First-principles data

a-In–Ga–Zn–O with cation ratio In:Ga:Zn = 2:3:1, In atom (neighbours O at 2.06, 2.13, 2.13 and 2.18 Å; nearest metal Ga at 3.11 Å; 2.47 Å from the defect) at an O vacancy holding one H (charge 0; as H on metal; the missing O was bonded to 2 In and 2 Ga; nearest metals Ga at 2.0 Å, Ga at 2.0 Å, In at 2.5 Å, In at 2.5 Å and In at 3.5 Å)
functional: HSE06 on r2SCAN geometries
remark: a learned potential made the glass; this form is never the stable one in HSE06
atomic s spin population ρ_s in the PAW sphere: 0.007 electrons
p spin population ρ_p inside the atom's PAW sphere: 0.011 electrons
on-site d spin population (PAW sphere): 0.008 electrons

α-cristobalite SiO2(101) slab terminated by 2.4 Me3SiO and 2.4 OH groups per nm² of surface, C atom (in a molecule with no bond to the surface; bonded to 2 N) of intact adsorbed 1,3-dimethylimidazol-2-ylidene, surface concentration Γ = 0.61 nm⁻²
functional: r2SCAN on r2SCAN+rVV10 geometries
remark: one of several forms of this termination
net Bader charge of the carbon atom in the ground state: 0.85 e
Bader charge of C with the core hole (hole charge included): -0.01 e
adsorbate's uptake of Bader electrons in response to core ionisation (overstates the charge transfer): 0.16

Ge DB backed by three Ge atoms near the Ge(001)/HfO2 interface, 0.7 Å into the Ge from interface 2, the lower (001) face of Ge against HfO2, total charge 0, reaction: Ge• + HF → Ge-F + H
functional: HSE06 hybrid DFT
remark: one path at one site in one model; the released atom ends up bonded, not free; an end point may not be fully relaxed; not checked against measurements
initial-state energy relative to the isolated neutral dangling bond and gas-phase HF: -0.58 eV
transition-state energy relative to the isolated neutral dangling bond and gas-phase HF: -0.49 eV

amorphous gallium-zinc oxide (1:1 Ga:Zn), Ga atom (neighbours O at 1.80, 1.84, 1.87 and 1.91 Å; nearest metal Zn at 3.09 Å; 4.81 Å from the defect) at an O vacancy holding one H (charge 0; as H on metal; the missing O was bonded to 3 Ga; nearest metals Ga at 1.6 Å, Ga at 2.0 Å, Ga at 2.1 Å, Zn at 3.2 Å and Zn at 3.3 Å)
functional: HSE06 on r2SCAN geometries
remark: not checked against measurements; a learned potential made the glass; it may ionize in a larger cell; this method's Ga and In couplings were 30 to 70% too small in two measured radicals; the isotropic part lacks core polarization; this form is never the stable one in HSE06
isotropic average Tr(A)/3 of the ⁶⁹Ga hyperfine tensor: 31.4 MHz
principal ⁶⁹Ga hyperfine coupling constant of smallest magnitude: 29.5 MHz
⁶⁹Ga hyperfine principal value (intermediate in magnitude): 29.9 MHz
largest-magnitude principal component of the gallium-69 hyperfine interaction: 34.9 MHz

MoP [P-6m2], dissolved Ge, rich limits set by the pure elements or spontaneous vacancies, ignoring other compounds
functional: r2SCAN meta-GGA
remark: this method missed its lab check; this route is in doubt
activation energy for Mo-vacancy-mediated diffusion at equilibrium under Mo-rich conditions, referenced to the most stable site: 10.17 eV
activation energy for Mo-vacancy-mediated diffusion at equilibrium under P-rich conditions, referenced to the most stable site: 5.93 eV

clean Ge(100)-p(2×2) surface with asymmetric dimers, C atom (bonded to H, C and 2 Co) of intact adsorbed dicobalt hexacarbonyl tert-butylacetylene, surface concentration Γ = 0.78 nm⁻²
functional: r2SCAN ΔSCF on r2SCAN+rVV10 geometries
remark: its lab check passed, but had no case like this; partly dissociated, with a bond stretched by over 18%; less sure, as electrons probably drifted into a level that the hole pulls down
C 1s core-level binding energy (CLBE, from the surface's pre-adsorption vacuum level, aligned to one measured peak): 288.68 eV

amorphous indium-gallium oxide (3:1 In:Ga), O atom (bonded to 3 In and 1 Ga; 2.90 Å from the defect) (the lower in shift of 2 such) at an O vacancy (charge 0; the missing O was bonded to 3 In and 1 Ga; nearest metals Ga at 1.6 Å, In at 2.0 Å, In at 2.3 Å, In at 2.7 Å and Ga at 3.4 Å)
functional: r2SCAN meta-GGA
remark: not checked against measurements; a learned potential made the glass; it may ionize in a larger cell; with the core hole its sign may differ
initial-state ΔBE(O 1s) vs. the O mean in the defect-free film: -0.17 eV
initial-state contribution to the O 1s binding energy shift, referenced to the same atom with no defect present: 0.08 eV

a-In–Ga–Zn–O with cation ratio In:Ga:Zn = 1:1:4, O atom (bonded to 1 In, 1 Ga and 1 Zn; 2.80 Å from the defect) at an O vacancy with one H 4.2 Å away (charge -1; as H on metal; the missing O was bonded to 1 In and 3 Zn; the metals nearest to the vacant site are Ga at 1.5 Å, In at 1.8 Å, Zn at 2.5 Å, Zn at 2.6 Å and Zn at 3.3 Å)
functional: r2SCAN meta-GGA
remark: not checked against measurements; a learned potential made the glass; metals trap two of the electrons, and in HSE06 such forms are almost never as stable as charge +1; without the cell's charged background, about 0.2 eV higher per unit of positive charge; with the core hole its sign may differ
initial-state ΔBE(O 1s) vs. the O mean in the defect-free film: -0.25 eV
initial-state contribution to the O 1s binding energy shift, referenced to the same atom with no defect present: -0.21 eV

180° ferroelectric domain wall parallel to (010) in the polar orthorhombic (Pca2_1) phase of Hf0.964Si0.036O2, tetragonal order parameter reversed, polar layers in phase, local symmetry Pbca, one randomly generated arrangement with 168 sites
functional: HSE06 on r2SCAN+rVV10 geometries
remark: not checked against measurements; a lower form on the path isn't counted
domain wall energy per unit area: 4 mJ/m²

Si-terminated IrSi(011) with one Ir atom 3.5 Å below the surface replaced by Zr, lattice parameters b < a < c
functional: BEEF-vdW on rescaled rev-vdW-DF2 geometries
remark: the same calculation in rev-vdW-DF2 missed its lab check on pure metals; a whole plane shifted sideways, so it may depend on the slab's size
substitutional energy of Zr at the Ir site (μ_Zr and μ_Ir from the pure solids): 0.34 eV

diamond (carbon), point defect N(i), total spin moment of 1 μB in the 0 charge state and 0 μB in the -1 charge state
functional: r2SCAN meta-GGA
remark: such values missed their lab check
ΔE_rel at q = 0, initial geometry q = -1: 0.06 eV
mean number of phonons emitted (Huang–Rhys factor) on relaxing in charge state 0 from the charge -1 geometry: 0.64
effective phonon energy at charge 0, 0/-1 configuration coordinate: 92 meV
ΔE_rel at q = -1, initial geometry q = 0: 0.06 eV
mean number of phonons emitted (Huang–Rhys factor) on relaxing in charge state -1 from the charge 0 geometry: 0.63
effective phonon energy at charge -1, 0/-1 configuration coordinate: 91 meV

gaseous LaCl2(OSiMe3), name: dichloro(trimethylsiloxo)lanthanum
functional: ωB97M-V without VV10//ωB97X-D3(BJ)
dipole moment μ: 3.88 D

bare NiSi(010), in the setting Pnma, whose b is the shortest axis, intact adsorbed tBuOH, coverage 0.89 per nm²
functional: r2SCAN on r2SCAN+rVV10 geometries
remark: the thin slab distorts; the surface is metastable, as it has a lower form
work function of the adsorbate-covered surface: 3.64 eV

SiO2 on the Si3N4 substrate, added O atom (bonded to 2 Si at 1.61 to 1.63 Å with an angle of 123°; 0.5 Å into the amorphous Si3N4 from the interface) at interstitial O (charge 0; 0.5 Å into the amorphous Si3N4 from the interface) in a stack
functional: PBEsol ΔSCF on HSE06 geometries
remark: atoms' shifts narrowly missed their lab check; one small model of the interface; includes this model's interface dipole
E_B − ⟨E_B⟩ for O 1s (average taken inside the amorphous SiO2 without the defect): -0.74 eV
initial-state contribution to the O 1s core-level shift relative to the mean line position inside defect-free amorphous SiO2: -0.27 eV
final-state contribution to the O 1s core-level shift relative to the mean line inside defect-free amorphous SiO2: -0.47 eV

4H-silicon carbide, P(Si)-V(Si) associate, h and k Si sites, moment 3 μB for q = 0 and 2 μB for q = -1, metastable structure for q = -1
functional: HSE06 + one-dimensional multiphonon theory
remark: the spin is unsure; other routes probably dominate; such values missed their lab check badly, and real capture can be far faster
σ_p(T = 300 K) for direct multiphonon capture of a hole at a defect of charge -1: 8.6e-23 cm²
σ_p(T = 150 K) for direct multiphonon capture of a hole at a defect of charge -1: 7.9e-23 cm²
σ_p(T = 450 K) for direct multiphonon capture of a hole at a defect of charge -1: 2e-22 cm²
direct multiphonon hole capture coefficient at 300 K for the defect in charge state -1: 7.8e-16 cm³/s
thermal activation energy of σ_p near 300 K, hole capture by the defect in charge state -1: 0.03 eV

amorphous indium-gallium oxide (1:2 In:Ga), In atom (bonded to 5 O at 2.12 to 2.21 Å), defect-free, melt-quenched sample 8
functional: r2SCAN with semicore states
remark: such values missed their lab check, which had only other elements; a learned potential made the glass
¹¹⁵In quadrupolar coupling constant C_Q: -194 MHz